DFT results

ordered GeSe$_{0.75}$S$_{0.25}$ (#2), substitutional B impurity at the S site, atomically ordered alloy by r2SCAN+rVV10 => no. of unpaired electrons for defect charge +1 0.0, no. of unpaired electrons for defect charge -1 0.0, no. of unpaired electrons for defect charge -2 1, no. of unpaired electrons for defect charge -3 0.0, B site-projected magnetic moment inside the PAW augmentation sphere, defect charge -2 0.12 Bohr magnetons
ZB indium phosphide, Fe at an interstitial site by r2SCAN+rVV10 (remark: a lower state may be missing) => no. of unpaired electrons for defect charge +2 4, no. of unpaired electrons for defect charge +1 3, Fe site-projected magnetic moment inside the PAW augmentation sphere, defect charge +2 3.20 Bohr magnetons, Fe site-projected magnetic moment inside the PAW augmentation sphere, defect charge +1 2.79 Bohr magnetons
rhombohedral barium titanate, substitutional As impurity at the O site by r2SCAN meta-GGA => no. of unpaired electrons for defect charge +5 0.0, no. of unpaired electrons for defect charge +3 0.0, no. of unpaired electrons for defect charge 0 1, no. of unpaired electrons for defect charge -1 0.0, As site-projected magnetic moment inside the PAW augmentation sphere, defect charge 0 0.38 Bohr magnetons
alpha-germanium telluride, substitutional Mn impurity at the Ge site by r2SCAN+rVV10 => no. of unpaired electrons for defect charge 0 5, Mn site-projected magnetic moment inside the PAW augmentation sphere, defect charge 0 4.37 Bohr magnetons
HfZrO4 (Cmmm), interstitial Mg by r2SCAN meta-GGA (remark: a lower state may be missing) => no. of unpaired electrons for defect charge +2 0.0, no. of unpaired electrons for defect charge +1 1
bixbyite indium oxide, substitutional W impurity at the In site, 24d Wyckoff site with 6 oxygen neighbors, average site–O distance 2.19 Å by r2SCAN meta-GGA (remark: a lower state may be missing; the spin is unsure) => no. of unpaired electrons for defect charge +3 0.0, no. of unpaired electrons for defect charge +2 1
wurtzite AlN (P63mc), interstitial B by r2SCAN meta-GGA (remark: the spin is unsure; a lower state may be missing) => no. of unpaired electrons for defect charge +3 0.0, no. of unpaired electrons for defect charge +2 1, no. of unpaired electrons for defect charge +1 0.0, no. of unpaired electrons for defect charge 0 1, no. of unpaired electrons for defect charge -1 2, no. of unpaired electrons for defect charge -2 1
carbon (#227), Au at an interstitial site by r2SCAN meta-GGA (remark: the spin is unsure; a lower state may be missing; the guest may have taken a host atom's site) => no. of unpaired electrons for defect charge +2 1, Au site-projected magnetic moment inside the PAW augmentation sphere, defect charge +2 0.19 Bohr magnetons
m-hafnium oxide, K at an interstitial site by r2SCAN meta-GGA (remark: a lower state may be missing) => no. of unpaired electrons for defect charge +1 0.0, no. of unpaired electrons for defect charge 0 1
corundum-type gallium oxide, substitutional C impurity at the O site by r2SCAN meta-GGA (remark: the spin is unsure) => no. of unpaired electrons for defect charge +4 0.0, no. of unpaired electrons for defect charge +2 0.0, no. of unpaired electrons for defect charge 0 2, no. of unpaired electrons for defect charge -1 1, no. of unpaired electrons for defect charge -2 0.0, C site-projected magnetic moment inside the PAW augmentation sphere, defect charge 0 0.76 Bohr magnetons
magnesium oxide (#225), substitutional Ce impurity at the Mg site by r2SCAN meta-GGA (remark: the spin is unsure) => no. of unpaired electrons for defect charge +2 0.0, no. of unpaired electrons for defect charge +1 1, Ce site-projected magnetic moment inside the PAW augmentation sphere, defect charge +1 0.97 Bohr magnetons
InAl7N8 (Cm), interstitial Zn, an ordered alloy by r2SCAN meta-GGA (remark: a lower state may be missing) => no. of unpaired electrons for defect charge +2 0.0, no. of unpaired electrons for defect charge +1 1, no. of unpaired electrons for defect charge 0 0.0
alpha-quartz silica (#154), substitutional S impurity at the O site by r2SCAN meta-GGA => no. of unpaired electrons for defect charge +1 1, no. of unpaired electrons for defect charge 0 0.0, no. of unpaired electrons for defect charge -2 0.0, S site-projected magnetic moment inside the PAW augmentation sphere, defect charge +1 0.52 Bohr magnetons
rutile magnesium fluoride, As at an interstitial site by r2SCAN meta-GGA (remark: the spin is unsure; a lower state may be missing) => no. of unpaired electrons for defect charge +5 0.0, no. of unpaired electrons for defect charge +3 0.0, no. of unpaired electrons for defect charge +2 1, no. of unpaired electrons for defect charge +1 0.0, no. of unpaired electrons for defect charge 0 1, no. of unpaired electrons for defect charge -1 0.0
wurtzite zinc oxide, substitutional Ag impurity at the Zn site by r2SCAN meta-GGA (remark: the spin is unsure) => no. of unpaired electrons for defect charge 0 1, no. of unpaired electrons for defect charge -1 0.0
cubic zinc selenide, Si at an interstitial site by r2SCAN meta-GGA (remark: the spin is unsure; a lower state may be missing; the guest may have taken a host atom's site) => no. of unpaired electrons for defect charge +4 0.0
α-Al2O3 (R-3c), Cu on Al's site by r2SCAN meta-GGA (remark: the spin is unsure) => no. of unpaired electrons for defect charge +2 0.0, no. of unpaired electrons for defect charge +1 1, no. of unpaired electrons for defect charge 0 2, no. of unpaired electrons for defect charge -1 1, no. of unpaired electrons for defect charge -2 0.0, Cu site-projected magnetic moment inside the PAW augmentation sphere, defect charge +1 0.50 Bohr magnetons
zinc blende gallium arsenide, Pt at an interstitial site by r2SCAN meta-GGA (remark: the spin is unsure; a lower state may be missing) => no. of unpaired electrons for defect charge +1 1, no. of unpaired electrons for defect charge 0 0.0, Pt site-projected magnetic moment inside the PAW augmentation sphere, defect charge +1 0.16 Bohr magnetons
wurtzite BeO (P63mc), P on Be's site by r2SCAN meta-GGA => no. of unpaired electrons for defect charge +3 0.0, no. of unpaired electrons for defect charge +1 0.0, no. of unpaired electrons for defect charge 0 1, no. of unpaired electrons for defect charge -1 0.0, no. of unpaired electrons for defect charge -2 1, no. of unpaired electrons for defect charge -3 0.0
alpha-germanium selenide, substitutional As impurity at the Se site by r2SCAN+rVV10 => no. of unpaired electrons for defect charge 0 1, no. of unpaired electrons for defect charge -1 0.0, As site-projected magnetic moment inside the PAW augmentation sphere, defect charge 0 0.13 Bohr magnetons
paratellurite (tellurium dioxide), substitutional P impurity at the O site by r2SCAN meta-GGA => no. of unpaired electrons for defect charge +5 0.0, no. of unpaired electrons for defect charge +4 1, no. of unpaired electrons for defect charge +2 1, no. of unpaired electrons for defect charge +1 0.0, no. of unpaired electrons for defect charge -1 0.0
arsenic triselenide (#12), substitutional Ge impurity at the As site, 4i Wyckoff site, 6 Se neighbours, mean distance 2.68 Å by r2SCAN+rVV10 => no. of unpaired electrons for defect charge +1 0.0, no. of unpaired electrons for defect charge 0 1, no. of unpaired electrons for defect charge -1 0.0, Ge site-projected magnetic moment inside the PAW augmentation sphere, defect charge 0 0.16 Bohr magnetons
ordered Ga$_{0.125}$Al$_{0.875}$N (#8), substitutional W impurity at the Al site, alloy with ordered site occupancy, 4b crystallographic site with 4 adjacent nitrogen atoms, 1.89 Å away on average by r2SCAN meta-GGA (remark: the spin is unsure) => no. of unpaired electrons for defect charge +3 0.0, no. of unpaired electrons for defect charge +2 1, no. of unpaired electrons for defect charge +1 2, W site-projected magnetic moment inside the PAW augmentation sphere, defect charge +2 0.78 Bohr magnetons, W site-projected magnetic moment inside the PAW augmentation sphere, defect charge +1 1.58 Bohr magnetons
3C-SiC (F-43m), Ge on C's site by r2SCAN meta-GGA (remark: the spin is unsure) => no. of unpaired electrons for defect charge +1 1, no. of unpaired electrons for defect charge 0 0.0, Ge site-projected magnetic moment inside the PAW augmentation sphere, defect charge +1 0.18 Bohr magnetons